r²SCAN run on Al4HfTiO10 [No. 38] (remark: doubtful: the cell and its end members may not have kept one structure) finished: energy of mixing from Al2TiO5 and Al2HfO5 in the Cmcm structure = 3.019 meV/atom